Hf2ZrCN2 in Pm
functional: r²SCAN
density: 11.25 g/cm³
mean distance to the nearest neighbour: 2.271 Å
lattice constant a: 5.617 Å
lattice constant b: 3.238 Å
lattice constant c: 7.925 Å
β of the conventional cell: 90.01 °